First-principles data

We ran HISS on Ta2W2Cu intermetallic (I4/mmm) and found that its electronic DOS in a window of about ±0.2 eV centered on the Fermi energy is 0.417 states/eV per atom.
We ran r2SCAN+D3(BJ)+SOC on HfZnBi intermetallic (I4/mmm) (on the lattice of TiZnBi) and found that its electronic DOS in a window of about ±0.2 eV centered on the Fermi energy is 0.411 states/eV per atom.
We ran HSE06 hybrid DFT on In3GaNSb3 (R3m) and found that its electronic DOS in a window of about ±0.2 eV centered on the Fermi energy is 0.106 states/eV per atom.
We ran r2SCAN meta-GGA on Ta3Ru4Cu intermetallic (Pmmm) (+4.5% uniaxial strain along [001]) and found that its electronic DOS in a window of about ±0.2 eV centered on the Fermi energy is 0.313 states/eV per atom, its energy relative to the unstrained structure is 23.31 meV atom⁻¹ and its axial stress under uniaxial loading (tensile positive) is 11.03 GPa.
When CaLa2Mg intermetallic (P4mm) (on the lattice of CaLa2Zn) is calculated with GGA-PBEsol, the electronic DOS in a window of about ±0.2 eV centered on the Fermi energy is 1.114 states/eV per atom, the Fermi-surface average of vF is 2.896 10⁵ m/s, the directionally averaged bare plasma frequency is 3.681 eV, the in-plane Drude plasma frequency is 3.897 eV, the intraband plasma frequency ωp (E ∥ c) is 3.206 eV and the (ρλ)_avg over directions is 15.36 10⁻¹⁶ Ω m².
When unstrained Fe3Al (D03, Fm-3m) is measured, the ordered moment is 1.46 μB (for Fe, 298 K, A site, neutron diffraction). We ran r2SCAN+SOC on Fe3Al (triiron aluminide) (Fm-3m) (+2.4% biaxial strain in the (111) plane) and found that its electronic DOS in a window of about ±0.2 eV centered on the Fermi energy is 0.773 states/eV per atom, its largest on-site spin moment is 2.650 μ_B and its largest magnitude of the atomic orbital moment μL is 0.071 μ_B.
When the yttrium cobalt platinum boride Y2CoPtB (P4/mmm) (+1.5% biaxial strain in the (110) plane) is calculated with HSE06 hybrid DFT, the electronic DOS in a window of about ±0.2 eV centered on the Fermi energy is 0.438 states/eV per atom, the energy relative to the unstrained structure is 5.797 meV atom⁻¹ and the mean biaxial stress (tension positive) is 3.313 GPa.
When PdAl4Si (R-3m) is calculated with HSE06 hybrid DFT, the electronic DOS in a window of about ±0.2 eV centered on the Fermi energy is 0.223 states/eV per atom.
We ran PBEsol+D3(BJ) on KInGe (P-6m2) and found that its electronic DOS in a window of about ±0.2 eV centered on the Fermi energy is 0.134 states/eV per atom.
When Zr2VSe3Te3 (P3m1) is calculated with HSE06 hybrid DFT, the electronic DOS in a window of about ±0.2 eV centered on the Fermi energy is 0.166 states/eV per atom, the spin polarization ratio near the Fermi energy is 29.07 % and the largest on-site spin moment is 1.989 μ_B.
When Ta5Pd intermetallic (Cmmm) is calculated with LDA+SOC, the electronic DOS in a window of about ±0.2 eV centered on the Fermi energy is 0.882 states/eV per atom.
When NbCo2Cu intermetallic (Fm-3m) (+0.75% biaxial strain in the (001) plane) is calculated with SCAN, the electronic DOS in a window of about ±0.2 eV centered on the Fermi energy is 0.324 states/eV per atom, the Fermi-surface average of vF is 3.282 10⁵ m/s, the energy relative to the unstrained structure is 0.631 meV atom⁻¹ and the mean biaxial stress (tension positive) is 1.279 GPa.